{"formula": "YPdAs", "sg": "Pnma, orthorhombic", "case": "conduction electrons", "xc": "r2SCAN with spin–orbit coupling", "remark": "The undoped crystal's own electrons and holes change the coefficient by 10 μV/K or more up to 10¹⁹ per cm³ at 300 K, up to 10²⁰ at 600 K and up to 10²⁰ at 900 K, and the second set's often at heavier doping and lower temperature too. Those values hang on the gap, and on giving electrons and holes the same relaxation time. r2SCAN can close a real gap. HSE06 gives these bands a gap of 0.02 eV", "S at carrier concentration 1e+18 cm⁻³ and T = 300 K [μV/K]": -1, "S at carrier concentration 1e+19 cm⁻³ and T = 300 K [μV/K]": -72, "S at carrier concentration 1e+20 cm⁻³ and T = 300 K [μV/K]": -128, "S at carrier concentration 1e+21 cm⁻³ and T = 300 K [μV/K]": -49}